DFT results

Sr2TiFeO6 [Fm-3m], on the lattice of Sr2HfFeO6 by AM05 → magnetization M 0.34 μB per atom
FeTaO4 [P21/c] by LAK (remark: not the ground state) → magnetization M 0.83 μB per atom
TiVS4 (titanium vanadium sulfide), ultrathin sheet, cell parameters taken from HfVS4 by r2SCAN+rVV10 → magnetization M 0.17 μB per atom
ferrous iodide (FeI2) [P-3m1], uniaxially strained by +2% along [11-20], zero transverse strain by rev-vdW-DF2 → magnetization M 0.00 μB per atom
BiRuFe2O6 (bismuth ruthenium iron oxide) [R3] by MS2 → magnetization M 0.16 μB per atom
Hf2TiVO8 [C2/m], -1.6% biaxial strain in the (001) plane by DFT (PBE) → magnetization M 0.08 μB per atom
CoNiMo2O8 (cobalt nickel molybdenum oxide) [C2/m] by PBE+U → magnetization M 0.42 μB per atom
manganese diselenide (MnSe2) [Pa-3] by revPBE → magnetization M 0.35 μB per atom; vs measured: MnSe2 (P-3m1): saturation moment per atom = 1.3 μB (monolayer, film, approximate, MBE-grown on GaSe-seeded GaAs)
Ca2InVO5 (calcium indium vanadium oxide) [Ima2] by r2SCAN meta-GGA → magnetization M 0.22 μB per atom
Cu2ZnSnO4 [P-3m1] by DFT (PBEsol) (remark: doubtful) → magnetization M 0.07 μB per atom
TaNiSi (tantalum nickel silicide) [F-43m], cell parameters taken from VNiSi by revPBE → magnetization M 0.00 μB per atom
Pt4GeV [P-6m2], -1.2% (0001) biaxial strain by AM05 → magnetization M 0.17 μB per atom
intermetallic Mn2FeCo [P4/mmm], ε_[001] = -1%, uniaxial by LDA (VWN) → magnetization M 1.71 μB per atom
Ti3Mn3InSb [Amm2], +1.6% biaxial strain in the (001) plane by DFT (PBEsol) (remark: doubtful) → magnetization M 0.59 μB per atom
intermetallic Fe3CoNi8 [P2/m], ε_[001] = +2.25%, uniaxial by DFT (PBE) → magnetization M 1.27 μB per atom
NbTiO4 (niobium titanium oxide) [P4/mmm] by SCAN → magnetization M 0.17 μB per atom